DFT-HSE06 gives MgAlB6 in Cmce, No. 64 a calculated energy band gap of 1.07 eV.
r2SCAN+U predicts that TlNi2GeVO7 in R-3, No. 148 has a bulk modulus of 69 GPa.
DFT-r2SCAN predicts that LiNi8Ga3O16 in Pm, No. 6 has a magnetic moment of 0.21 μ_B/atom.
DFT-r2SCAN predicts that LaBO3 in Pnma, No. 62 has an elongation of the equilibrium crystal shape of 1.03, a flatness of the Wulff construction of 1.28, a percentage of total facet area from the dominant form in the equilibrium morphology of 30 %, a weighted surface energy of the Wulff shape of 0.89 J/m^2, a formation energy ΔEf for a 5 nm crystallite of -3.253 eV atom⁻¹ and a Wulff shape sphericity Ψ of 0.92.
the study of doping limits (r2SCAN, against HSE06's band edges) gives ordered Mg0.7Cd0.3O in P4/mmm, No. 123 a depth of the n-type pinning level below the bottom of the conduction band of -0.43 eV.
the study of adsorption in BEEF-vdW (on RPBE's structures) gives a (021)-oriented surface of C49 TiSi2 (slab: large) a BEEF-vdW ensemble uncertainty in the Cl adsorption energy of 0.14 eV, a BEEF-vdW ensemble spread in ΔE_ads(OH) of 0.15 eV and a σ_BEEF-vdW(ΔE_ads(Cl) − ΔE_ads(OH)) of 0.09 eV.
DFT-r2SCAN predicts that a (14-50)-oriented surface of Ti6Ru7Al in R-3, No. 148 has a surface energy of 2.82 J/m^2.
r2SCAN, against HSE06's band edges gives the oxygen vacancy in Y2Zr4O11 in Cm, No. 8 a min(ET − EV, EC − ET) for the deepest defect level of 1.67 eV.
DFT-r2SCAN gives Pd3Au3Zn2Al4 in P4/mmm a magnetic moment of 0.00 μ_B/atom.
DFT-HSE06 gives MgTaF7 in Imma, No. 74 a calculated minimum direct band gap of 7.23 eV.
DFT-r2SCAN predicts that GdYAl2O6 in Pmn21, No. 31 (remark: the magnetic order is undecided) has a magnetic moment of 0.70 μ_B/atom.
derived from a search for surface states (r2SCAN+rVV10) predicts that PoO(TeO3) in Pca21, No. 29 (remark: may differ on a face or cut of like energy; a learned potential puts a cut that couldn't be used 0.27 J/m² lower) has a fraction of the bulk semilocal band gap retained at the surface of 97 %.
DFT (LDA) predicts that LaNiSi2 in Cmcm has a ρ of 6.15 g/cm^3 and a total density of states (TDOS) at EF of 0.46 per eV per atom.
DFT-r2SCAN predicts that a (211)-oriented surface of ZrIr in Pnma, No. 62 has an electron work function of 4.00 eV.
DFT-r2SCAN predicts that Sc2Re3Os in P63/mmc has a bulk modulus of 242 GPa.
r2SCAN+rVV10 gives a (100)-oriented surface of Mg2HfSn2Se8 in P43, No. 78 a surface energy of 0.40 J/m^2.